Simulation summary

| compound | system | functional | remark | A(¹⁹⁷Au) principal value (smallest in magnitude) [MHz] | A(¹⁹⁷Au) principal value (second largest in magnitude) [MHz] | ¹⁹⁷Au principal hyperfine coupling constant of largest magnitude [MHz] | core-polarisation part of the ¹⁹⁷Au Fermi-contact coupling [MHz] |
|---|---|---|---|---|---|---|---|
| argutite (GeO2) | Au substituting for Ge, charge 0, spin 1/2, about C2h symmetry, nucleus: Au with 6 O at 1.96 to 2.10 Å, part of the defect and with the most spin | HSE | transition-metal guests' couplings missed their lab check; the orbital term is left out, and may be large | -80.0 | -128 | -152 | -83.0 |
| InP | Au substituting for In, charge +1, spin 3/2, about Td symmetry, nucleus: Au with 4 P at 2.45 to 2.46 Å, part of the defect and with the most spin | HSE | transition-metal guests' couplings missed their lab check; the ground state is unsure; the orbital term is left out, and may be large | -62.8 | -62.8 | -62.8 | -16.9 |